DFT results

1. tetragonal InMnRh<sub>2</sub> (P4/mmm), (001) biaxial strain, ε<sub>∥</sub> = +2%, ε<sub>⊥</sub> = 0: r²SCAN calculated electronic band gap 0.00 eV
2. PtNi3 (I4/mmm): r²SCAN+rVV10 mean atomic volume 11.7 Å3/atom
3. tetragonal AgBr<sub>7</sub>Rb<sub>2</sub> (I4/mmm): HSE06 calculated smallest direct gap 1.310 eV, hole eff. mass (directional harmonic avg.) 0.559 m_0
4. tetragonal FeNi<sub>12</sub>Pd<sub>3</sub> (P4/mmm): r²SCAN net magnetization 0.80 Bohr magnetons per atom
5. monoclinic MoNb<sub>10</sub> (C2/m), at a pressure of 8 GPa: r²SCAN unit-cell edge length a 13.31 Å, b 4.623 Å, length of lattice vector c 7.007 Å, calculated density 9.077 g/cc, mean nearest-neighbour distance 2.755 Å, shortest Mo–neighbor distance in the first coordination shell 2.735 Å
6. rhombohedral AsLaSbY (R3m): r²SCAN ΔH<sub>f</sub> -1.63 eV per atom
7. rhombohedral Mn<sub>3</sub>Se<sub>6</sub>V (R-3): OFR2 near-Fermi-level density of states (DOS, window half-width ≈ 0.2 eV) 0.535 states/eV per atom, spin polarization around the Fermi energy 96.71 %, largest atomic spin magnetic moment 4.006 Bohr magnetons
8. tetragonal Ga<sub>2</sub>SeSi (I-42d): SCAN0 calculated smallest direct gap 2.627 eV, median of the optical transition energies 5.232 eV
9. hexagonal AgAlO<sub>2</sub> (P6<sub>3</sub>/mmc): DD-r²SCANH calculated smallest direct gap 4.566 eV, median of the optical transition energies 7.186 eV
10. monoclinic PdPtSi<sub>2</sub> (P2<sub>1</sub>/m), +1.2% (010) biaxial strain: r²SCAN largest Pd–ligand distance in the first coordination shell 2.918 Å, perpendicular strain ε<sub>⊥</sub> along the (010) normal -1.409 %
11. cubic Br<sub>2</sub>Cu (Pa-3): HSE06 near-Fermi-level density of states (DOS, window half-width ≈ 0.4 eV) 0.371 states/eV per atom, spin polarization around the Fermi energy -94.95 %
12. monoclinic SSb<sub>2</sub>SeTe (C2/m): r²SCAN+D3(BJ) (remark: doubtful: it includes the strain energy of another functional's geometry) ΔH<sub>f</sub> -0.25 eV per atom
13. Sr2PdCoSi2 (P-4m2): MS-PBEl near-Fermi-level density of states (DOS, window half-width ≈ 0.2 eV) 0.549 states/eV per atom, spin polarization around the Fermi energy 8.78 %, largest atomic spin magnetic moment 1.100 Bohr magnetons
14. rhombohedral KLaSSe (R3m): PBEsol (remark: without LO-TO splitting) maximum zone-center phonon frequency (no LO-TO splitting) 216 1/cm
15. orthorhombic Co<sub>2</sub>Cr (Cmcm), (001) biaxial strain, ε<sub>∥</sub> = +2%, ε<sub>⊥</sub> = 0: optB86b-vdW near-Fermi-level density of states (DOS, window half-width ≈ 0.2 eV) 1.203 states/eV per atom
16. monoclinic Al<sub>3</sub>BN<sub>2</sub>Sb<sub>2</sub> (Pm), at the lattice parameters of Ga<sub>3</sub>BN<sub>2</sub>Sb<sub>2</sub>: r²SCAN+D4+SOC calculated electronic band gap 0.00 eV